Crystal	Symmetry	System	Functional	Result
Zn3TlPAs2	P-6m2, hexagonal	(0001) biaxial strain, ε = -0.5%	PET-OMat-S (machine-learned potential)	strain energy per atom 0.343 meV per atom; average in-plane stress (tensile positive) -0.455 GPa
GeSi5	P2/m, monoclinic	-	DFT (PBE)	enthalpy of formation 0.01 eV atom⁻¹